* Na2AgAuTe2 (P-6m2), (11-20) slab, film 4.7 angstroms in thickness: DFT-r2SCAN surface energy 0.37 J/m²
* Ti2NbPd8 (C2/m), (001) slab, film 12.0 angstroms in thickness: DFT-HSE06 (remark: doubtful: it includes the strain energy of another functional's geometry) surface energy 1.84 J/m²
* Sc5Ir4Ga (P4/mmm), (110) slab, film 4.5 angstroms in thickness: r²SCAN+SOC (remark: doubtful: it includes the strain energy of another functional's geometry) surface energy 1.63 J/m²
* BaPt2InSn (P21/m), (010) slab, film 4.7 angstroms in thickness: WC (remark: doubtful: it includes the strain energy of another functional's geometry) surface energy 0.88 J/m²
* IrCo3Ni2 (P3m1), (11-20) slab, film 6.4 angstroms in thickness: DFT-HSE06 (remark: doubtful: it includes the strain energy of another functional's geometry) surface energy 1.90 J/m²
* IrRh2Ni2Al5 (P4/mmm), (110) slab, film 6.2 angstroms in thickness: PET-OMat-S (machine-learned potential) surface energy 1.63 J/m²
* MgZn2Te3 (Cmc21), (110) surface, 12.8 Å film: DFT-PBEsol surface energy 0.30 J/m²
* Pb2SeTe (P4/nmm), (101) slab, film 8.4 angstroms in thickness: HSE12 (remark: doubtful: it includes the strain energy of another functional's geometry) surface energy 0.25 J/m²
* Au5Zn4Al (P4/mmm), (110) slab, film 6.7 angstroms in thickness: WC (remark: doubtful: it includes the strain energy of another functional's geometry) surface energy 1.29 J/m²
* Ag5Al3 (R3m), (11-20) slab, film 7.3 angstroms in thickness: DFT-PBEsol surface energy 1.14 J/m²
* RbKNaSb (F-43m), (110) surface, 5.8 Å film: DFT-PBEsol surface energy 0.19 J/m²
* TiNbMo4Ru2 (R-3m), (11-20) slab, film 6.6 angstroms in thickness: PET-MAD-S 1.6 (machine-learned potential) surface energy 2.58 J/m²